First-principles data

Task: estimate the rev-vdW-DF2 on r2SCAN+rVV10 geometries result for the reaction Si-CH3 + NH3 → Si-NH2 + CH4 of one molecule with one Si-CH3 bond in hydrogenated amorphous silicon carbonitride (SiCN:H) with 39% H (modelled as Si36N22C28H54) (at one 1.87 Å bond picked as typical, with the attacked Si bonded to 2 N and 2 C, and the leaving C to 3 H and 1 Si at angles of 110°, 111° and 113° to the bond) (remark: not checked against measurements; the glass is a bond-switching model).
Answer: energy of the molecule beside the bond before it reacts (relative to the free gas and the empty glass) 0.38 eV

Task: estimate the PBE0-D3(BJ) on r2SCAN+rVV10 geometries result for the reaction Si-CH3 + CH3OH → Si-OCH3 + CH4 of one molecule with one Si-CH3 bond in organosilica glass (SiCOH) with Si:CH3 = 3:2 (model composition Si27C18O45H54) (at one 1.83 Å bond picked for a low transition state, with the attacked Si bonded to 3 O and 1 C, and the leaving C to 3 H and 1 Si at angles of 111°, 111° and 111° to the bond) (remark: not checked against measurements; the glass is a bond-switching model).
Answer: energy of the molecule beside the bond before it reacts (relative to the free gas and the empty glass) -0.50 eV